Simulation summary

crystal & system & functional & remark & result \\
\hline
gallium zinc oxide (amorphous, 5 Ga per 1 Zn) & O atom (bonded to 3 Ga at 1.87 to 1.94 Å), defect-free, melt-quenched sample 8 & r2SCAN with semicore states & such values missed their lab check; a learned potential made the glass & ¹⁷O quadrupole coupling C_Q (eQV_zz/h) 7.12 MHz \\
amorphous Ga-Zn oxide (Ga:Zn = 1:5) & O atom (bonded to 1 Ga and 3 Zn; 2.66 Å from the defect) at an O vacancy holding one H (charge -1; as H on metal; the missing O was bonded to 1 Ga and 3 Zn; nearest metals Ga at 1.6 Å, Zn at 1.7 Å, Zn at 2.1 Å, Zn at 2.2 Å and Zn at 3.0 Å) & LAK on r2SCAN geometries & such values missed their lab check; a learned potential made the glass; it may ionize in a larger cell; metals trap two of the electrons, and in HSE06 such forms are almost never as stable as charge +1; the sign means little, as η is near 1 & ¹⁷O quadrupole coupling C_Q (eQV_zz/h) 2.87 MHz \\
indium zinc oxide (amorphous, 1 In per 5 Zn) & O atom (bonded to 1 In and 3 Zn; 3.15 Å from the defect) at an O vacancy holding one H (charge +1; as H on metal; the missing O was bonded to 4 Zn; nearest metals Zn at 1.9 Å, Zn at 2.0 Å, Zn at 2.0 Å, Zn at 2.6 Å and In at 3.0 Å) & DFT (r2SCAN) & such values missed their lab check; a learned potential made the glass & ¹⁷O quadrupole coupling C_Q (eQV_zz/h) 2.35 MHz; asymmetry η_Q of the quadrupole coupling tensor 0.55 \\
amorphous InGaZnO₄ (a-InGaZnO₄) & O atom (bonded to 3 In and 1 Ga; to 2 In and 1 Ga without the defect; 3.33 Å from the defect) at interstitial H (charge +1; as a hydroxyl; nearest metals Ga at 2.6 Å, In at 2.7 Å, In at 2.7 Å, Ga at 3.0 Å and Zn at 3.4 Å) & DFT (r2SCAN) & such values missed their lab check; a learned potential made the glass; includes a lasting rearrangement of the glass & ¹⁷O quadrupole coupling C_Q (eQV_zz/h) 3.58 MHz; asymmetry η_Q of the quadrupole coupling tensor 0.25 \\
indium gallium oxide (amorphous, 3 In per 1 Ga) & O atom (bonded to 4 In at 2.10 to 2.23 Å), defect-free, melt-quenched sample 8 & LAK on r2SCAN geometries & such values missed their lab check; a learned potential made the glass & ¹⁷O quadrupole coupling C_Q (eQV_zz/h) -2.50 MHz \\
indium gallium oxide (amorphous, 1 In per 1 Ga) & O atom (bonded to 3 In and 1 Ga; 3.18 Å from the defect) at an O vacancy (charge 0; the missing O was bonded to 2 In and 1 Ga; nearest metals Ga at 1.6 Å, In at 2.0 Å, In at 2.3 Å, In at 3.6 Å and In at 3.7 Å) & DFT (r2SCAN) & such values missed their lab check; a learned potential made the glass & ¹⁷O quadrupole coupling C_Q (eQV_zz/h) 1.24 MHz; asymmetry η_Q of the quadrupole coupling tensor 0.74 \\
indium zinc oxide (amorphous, 2 In per 1 Zn) & O atom (bonded to 3 In and 1 Zn at 2.03 to 2.20 Å), defect-free, melt-quenched sample 8 & LAK on r2SCAN geometries & such values missed their lab check; a learned potential made the glass & ¹⁷O quadrupole coupling C_Q (eQV_zz/h) -2.52 MHz \\
gallium zinc oxide (amorphous, 2 Ga per 1 Zn) & O atom (bonded to 2 Ga and 1 Zn; 3.02 Å from the defect) at interstitial H (charge +1; as a hydroxyl; nearest metals Ga at 2.4 Å, Ga at 2.5 Å, Zn at 2.5 Å, Ga at 2.6 Å and Ga at 3.4 Å) & DFT (r2SCAN) & such values missed their lab check; a learned potential made the glass; includes a lasting rearrangement of the glass & ¹⁷O quadrupole coupling C_Q (eQV_zz/h) 4.44 MHz; asymmetry η_Q of the quadrupole coupling tensor 0.44 \\
indium zinc oxide (amorphous, 5 In per 1 Zn) & O atom (bonded to 2 In and 2 Zn; to 1 In and 2 Zn without the defect; 3.96 Å from the defect) at an O vacancy holding one H (charge +1; as H on metal; the missing O was bonded to 4 In; nearest metals In at 2.0 Å, In at 2.3 Å, In at 2.5 Å, In at 2.9 Å and Zn at 3.4 Å) & DFT (r2SCAN) & such values missed their lab check; a learned potential made the glass & ¹⁷O quadrupole coupling C_Q (eQV_zz/h) -1.38 MHz; asymmetry η_Q of the quadrupole coupling tensor 0.76 \\
amorphous In-Ga-Zn-O (In:Ga:Zn = 2:3:1) & O atom (bonded to 2 In and 1 Ga at 1.80 to 2.21 Å), defect-free, melt-quenched sample 6 & r2SCAN with semicore states & such values missed their lab check; a learned potential made the glass & ¹⁷O quadrupole coupling C_Q (eQV_zz/h) 5.11 MHz \\
amorphous In-Ga oxide (In:Ga = 2:1) & O atom (bonded to 1 In and 2 Ga; 2.73 Å from the defect) at an O vacancy with one H 4.4 Å away (charge +1; as H on metal; the missing O was bonded to 1 In and 2 Ga; the metals nearest to the vacant site are Ga at 2.1 Å, Ga at 2.5 Å, In at 2.7 Å, In at 3.1 Å and Ga at 3.2 Å) & HSE06 on r2SCAN geometries & such values missed their lab check; a learned potential made the glass & ¹⁷O quadrupole coupling C_Q (eQV_zz/h) 4.75 MHz \\
amorphous In-Ga-Zn-O (In:Ga:Zn = 1:3:6) & O atom (bonded to 1 Ga and 3 Zn; 2.40 Å from the defect) at two interstitial H from a split H2 (charge 0; as one H on metal and a hydroxyl; the metals nearest to either H are Zn at 1.7 Å, Zn at 1.8 Å, Ga at 2.3 Å, Zn at 2.5 Å and In at 2.7 Å) & HSE06 on r2SCAN geometries & such values missed their lab check; a learned potential made the glass & ¹⁷O quadrupole coupling C_Q (eQV_zz/h) -3.25 MHz \\
gallium zinc oxide (amorphous, 1 Ga per 2 Zn) & O atom (bonded to 1 Ga and 3 Zn at 1.83 to 2.11 Å), defect-free, melt-quenched sample 3 & LAK on r2SCAN geometries & such values missed their lab check; a learned potential made the glass & ¹⁷O quadrupole coupling C_Q (eQV_zz/h) -2.55 MHz \\
amorphous In-Ga oxide (In:Ga = 1:5) & O atom (bonded to 1 In and 2 Ga; 3.78 Å from the defect) at interstitial H (charge +1; as a hydroxyl; nearest metals Ga at 2.5 Å, In at 2.6 Å, Ga at 2.6 Å, In at 2.6 Å and Ga at 2.7 Å) & HSE06 on r2SCAN geometries & such values missed their lab check; a learned potential made the glass & ¹⁷O quadrupole coupling C_Q (eQV_zz/h) 6.05 MHz \\
amorphous In-Ga-Zn-O (In:Ga:Zn = 3:1:1) & O atom (bonded to 2 In, 1 Ga and 1 Zn; 3.79 Å from the defect) at interstitial H (charge +1; as a hydroxyl; nearest metals In at 2.5 Å, Ga at 2.6 Å, In at 2.7 Å, In at 2.7 Å and In at 2.7 Å) & DFT (r2SCAN) & such values missed their lab check; a learned potential made the glass & ¹⁷O quadrupole coupling C_Q (eQV_zz/h) -4.16 MHz; asymmetry η_Q of the quadrupole coupling tensor 0.42 \\
amorphous In-Ga-Zn-O (In:Ga:Zn = 4:1:1) & O atom (bonded to 2 In and 1 Ga; 2.79 Å from the defect) at an O vacancy holding one H (charge -1; as H on metal; the missing O was bonded to 1 In and 2 Ga; nearest metals Ga at 1.6 Å, In at 1.7 Å, Ga at 2.1 Å, In at 3.5 Å and In at 3.6 Å) & HSE06 on r2SCAN geometries & such values missed their lab check; a learned potential made the glass; it may ionize in a larger cell; metals trap two of the electrons, and in HSE06 such forms are almost never as stable as charge +1 & ¹⁷O quadrupole coupling C_Q (eQV_zz/h) 3.56 MHz \\
amorphous In-Ga-Zn-O (In:Ga:Zn = 3:2:1) & O atom (bonded to 1 In and 2 Ga; 2.77 Å from the defect) at an O vacancy (charge 0; the missing O was bonded to 3 In and 1 Ga; nearest metals Ga at 1.6 Å, In at 2.0 Å, In at 2.6 Å, In at 2.6 Å and In at 3.6 Å) & DFT (r2SCAN) & such values missed their lab check; a learned potential made the glass & ¹⁷O quadrupole coupling C_Q (eQV_zz/h) 5.52 MHz; asymmetry η_Q of the quadrupole coupling tensor 0.19 \\
amorphous In-Ga-Zn oxide (In:Ga:Zn = 1:1:4) & O atom (bonded to 2 Ga and 1 Zn; 2.81 Å from the defect) at an O vacancy (charge +2; the missing O was bonded to 1 In, 1 Ga and 2 Zn; nearest metals Zn at 2.6 Å, In at 2.6 Å, Ga at 2.7 Å, Zn at 2.8 Å and Ga at 3.2 Å) & HSE06 on r2SCAN geometries & such values missed their lab check; a learned potential made the glass & ¹⁷O quadrupole coupling C_Q (eQV_zz/h) -5.24 MHz \\
amorphous In-Zn oxide (In:Zn = 1:2) & O atom (bonded to 3 In and 1 Zn; to 4 In without the defect; 2.86 Å from the defect) at interstitial H (charge +1; as a hydroxyl; nearest metals Zn at 2.3 Å, In at 2.7 Å, Zn at 2.8 Å, In at 2.9 Å and Zn at 3.0 Å) & LAK on r2SCAN geometries & such values missed their lab check; a learned potential made the glass; includes a lasting rearrangement of the glass & ¹⁷O quadrupole coupling C_Q (eQV_zz/h) 2.64 MHz \\
amorphous In-Ga-Zn-O (In:Ga:Zn = 1:2:1) & O atom (bonded to 1 In and 2 Ga; to 1 In, 2 Ga and 1 Zn without the defect; 2.65 Å from the defect) at interstitial H (charge -1; as a hydroxyl; nearest metals Zn at 2.5 Å, Zn at 2.5 Å, Ga at 2.6 Å, Ga at 2.6 Å and Ga at 2.9 Å) & LAK on r2SCAN geometries & such values missed their lab check; a learned potential made the glass; metals trap two of the electrons, and in HSE06 such forms are almost never as stable as charge +1; includes a lasting rearrangement of the glass & ¹⁷O quadrupole coupling C_Q (eQV_zz/h) -4.84 MHz \\
amorphous In-Ga-Zn oxide (In:Ga:Zn = 1:4:1) & O atom (bonded to 1 In and 2 Ga; 2.65 Å from the defect) at interstitial H (charge -1; as H on metal; nearest metals Ga at 1.8 Å, In at 1.9 Å, Ga at 2.8 Å, Ga at 3.0 Å and Zn at 3.2 Å) & DFT (r2SCAN) & such values missed their lab check; a learned potential made the glass; usually not the lowest form at this charge & ¹⁷O quadrupole coupling C_Q (eQV_zz/h) 6.02 MHz; asymmetry η_Q of the quadrupole coupling tensor 0.12 \\
amorphous Ga-Zn oxide (Ga:Zn = 1:1) & O atom (bonded to 2 Ga and 1 Zn; 3.05 Å from the defect) at an O vacancy (charge +2; the missing O was bonded to 1 Ga and 2 Zn; nearest metals Ga at 2.3 Å, Zn at 2.4 Å, Zn at 2.9 Å, Ga at 2.9 Å and Ga at 3.1 Å) & HSE06 on r2SCAN geometries & such values missed their lab check; a learned potential made the glass & ¹⁷O quadrupole coupling C_Q (eQV_zz/h) 4.51 MHz \\
amorphous In-Ga-Zn-O (In:Ga:Zn = 2:1:2) & O atom (bonded to 1 In, 1 Ga and 2 Zn; 2.99 Å from the defect) at an O vacancy holding two H (charge 0; as two H on metals; the missing O was bonded to 2 In and 1 Zn; nearest metals Zn at 2.0 Å, In at 2.1 Å, Zn at 2.9 Å, In at 3.1 Å and Zn at 3.4 Å) & DFT (r2SCAN) & such values missed their lab check; a learned potential made the glass; includes a lasting rearrangement of the glass & ¹⁷O quadrupole coupling C_Q (eQV_zz/h) -1.22 MHz; asymmetry η_Q of the quadrupole coupling tensor 0.65 \\
amorphous Ga₂O₃ (a-Ga₂O₃) & O atom (bonded to 3 Ga; 2.98 Å from the defect) at an O vacancy holding one H (charge -1; as H on metal; the missing O was bonded to 3 Ga; nearest metals Ga at 1.4 Å, Ga at 1.7 Å, Ga at 2.1 Å, Ga at 3.1 Å and Ga at 3.5 Å) & LAK on r2SCAN geometries & such values missed their lab check; a learned potential made the glass; metals trap two of the electrons & ¹⁷O quadrupole coupling C_Q (eQV_zz/h) 4.73 MHz \\